First-principles data

Q: What does PBEsol give for RuFeIr₆ [P4/mmm]?
A: The lattice constant a is 3.791 angstrom and the lattice parameter c is 7.576 angstrom.

Task: estimate the r2SCAN result for Mg substituting for Y in perovskite YTiO3 [Pnma] (1 in 8).
Answer: lattice constant a 5.621 angstrom, b 7.609 angstrom, lattice parameter c 5.299 angstrom, mean distance between the dopant and its 8 nearest neighbours 2.463 angstrom and atomic volume change ΔΩ/Ω0 -1.483 %

Q: What does r2SCAN give for Na substituting for Mg in Ba2MgMoO6 [Fm-3m] (1 in 4)?
A: The lattice constant a is 8.152 angstrom, the mean distance between the dopant and its 6 nearest neighbours is 2.205 angstrom and the atomic volume change ΔΩ/Ω0 is 2.128 %.

Q: What does r2SCAN give for the point defect Ge_Ga in YPdGa₂ [Cmcm] (1 in 16)?
A: The lattice constant a is 4.405 angstrom, the b is 10.12 angstrom, the lattice parameter c is 6.574 angstrom, the mean distance between the dopant and its 5 nearest neighbours is 2.646 angstrom and the atomic volume change ΔΩ/Ω0 is -0.093 %.

Q: What does r2SCAN give for Th₂Ge [I4/mcm]?
A: The lattice constant a is 7.429 angstrom, the lattice parameter c is 6.084 angstrom, the crystal density is 10.62 g/cc, the average distance from each atom to its closest neighbor is 3.126 angstrom and the shortest interatomic distance is 3.042 angstrom.
Measurements on Th2Ge (I4/mcm) find a = 7.412, c = 6.08 Å (x-ray diffraction).

Q: What does r2SCAN give for the point defect Pd_Ni in Co₂NiCuAl₄ [P4mm] (1 in 4)?
A: The lattice constant a is 2.880 angstrom, the lattice parameter c is 11.57 angstrom, the mean distance between the dopant and its 8 nearest neighbours is 2.556 angstrom and the atomic volume change ΔΩ/Ω0 is 1.479 %.

Task: estimate the r2SCAN result for Ir5In2Sn5 [I4mm].
Answer: lattice constant a 8.594 angstrom and lattice parameter c 6.470 angstrom

Q: What does r2SCAN give for NbMoSiGe3 [Amm2]?
A: The lattice constant a is 4.702 angstrom, the b is 4.704 angstrom, the lattice parameter c is 8.257 angstrom, the crystal density is 7.908 g/cc, the average distance from each atom to its closest neighbor is 2.693 angstrom and the mean Nb–neighbor distance (10 nearest neighbors) is 2.722 angstrom.

Task: estimate the r2SCAN result for the point defect Fe_Rh (7-fold site) in Nb₄Rh₅As₅ [C2] (1 in 10).
Answer: lattice constant a 13.11 angstrom, b 5.933 angstrom, lattice parameter c 9.283 angstrom, mean distance between the dopant and its 7 nearest neighbours 2.471 angstrom and atomic volume change ΔΩ/Ω0 -1.225 %

Task: estimate the PBEsol result for a substitutional vanadium impurity at the manganese site in Mn₂Fe₂Co [I4/mmm] (1 in 10) (remark: doubtful).
Answer: lattice constant a 2.778 angstrom, lattice parameter c 14.16 angstrom, mean distance between the dopant and its 14 nearest neighbours 2.588 angstrom and atomic volume change ΔΩ/Ω0 0.669 %

Task: estimate the r2SCAN result for Mo₁₂Ir₂PtAl [Pmm2].
Answer: lattice constant a 4.959 angstrom, b 4.967 angstrom and lattice parameter c 9.952 angstrom

Q: What does PBEsol give for the point defect Ta_Mn in MnGa₄ [R3̄m] (1 in 6)?
A: The lattice constant a is 7.901 angstrom, the lattice parameter c is 4.839 angstrom, the mean distance between the dopant and its 8 nearest neighbours is 2.511 angstrom and the atomic volume change ΔΩ/Ω0 is 3.868 %.

Q: What does PBEsol give for the point defect Al_Ga in Ba₂GaBi₅ [I4mm] (1 in 4)?
A: The lattice constant a is 6.984 angstrom, the lattice parameter c is 10.53 angstrom, the mean distance between the dopant and its 4 nearest neighbours is 2.989 angstrom and the atomic volume change ΔΩ/Ω0 is 0.417 %.

Q: What does r2SCAN give for Y₃Sc₄AlN₈ [P2]?
A: The lattice constant a is 5.671 angstrom, the b is 6.522 angstrom and the lattice parameter c is 5.680 angstrom.

Task: estimate the r2SCAN result for the point defect Ta_Sn in Ag₂ZnSnS₄ [I4̄2m] (1 in 4).
Answer: lattice constant a 5.503 angstrom, lattice parameter c 12.04 angstrom, mean distance between the dopant and its 4 nearest neighbours 2.327 angstrom and atomic volume change ΔΩ/Ω0 -0.413 %

Task: estimate the r2SCAN result for ZnTe [F-43m].
Answer: lattice constant a 6.115 angstrom
When it is measured, a = 6.102 Å (zincblende).

Q: What does r2SCAN give for Ag2InGaO4 [P-3m1]?
A: The lattice constant a is 3.135 angstrom and the lattice parameter c is 12.58 angstrom.

Task: estimate the r2SCAN result for Ag substituting for W in WP2 [C2/m] (1 in 12).
Answer: lattice constant a 8.538 angstrom, b 3.224 angstrom, lattice parameter c 7.473 angstrom, mean distance between the dopant and its 11 nearest neighbours 2.806 angstrom and atomic volume change ΔΩ/Ω0 1.689 %

Q: What does r2SCAN give for BaMg₆Zn₄ [P6̄m2]?
A: The lattice constant a is 7.808 angstrom and the lattice parameter c is 4.545 angstrom.

Task: estimate the r2SCAN result for the point defect Cu_Rh in Ir₃Rh₂ [I4/mmm] (1 in 10).
Answer: lattice constant a 2.699 angstrom, lattice parameter c 19.16 angstrom, mean distance between the dopant and its 12 nearest neighbours 2.708 angstrom and atomic volume change ΔΩ/Ω0 -0.392 %

Q: What does r2SCAN give for Hf substituting for Ca in CaPt4Si2 [P42/mnm] (1 in 4)?
A: The lattice constant a is 7.846 angstrom, the lattice parameter c is 3.706 angstrom, the mean distance between the dopant and its 20 nearest neighbours is 3.271 angstrom and the atomic volume change ΔΩ/Ω0 is -0.803 %.

Q: What does r2SCAN give for Ti5VN3 [Cmmm]?
A: The lattice constant a is 6.975 angstrom, the b is 20.57 angstrom and the lattice parameter c is 3.000 angstrom.

Q: What does r2SCAN give for TaCu₅ [P4/mmm]?
A: The lattice constant a is 2.731 angstrom, the lattice parameter c is 10.14 angstrom, the crystal density is 10.95 g/cc, the average distance from each atom to its closest neighbor is 2.523 angstrom and the shortest interatomic distance is 2.479 angstrom.

Q: What does PBEsol give for the point defect Zn_Cu (site 2 of 2) in CoNi₅Cu₄ [P4/mmm] (12.5% Zn)?
A: The lattice constant a is 2.484 angstrom, the lattice parameter c is 17.45 angstrom, the mean distance between the dopant and its 12 nearest neighbours is 2.492 angstrom and the atomic volume change ΔΩ/Ω0 is 0.608 %.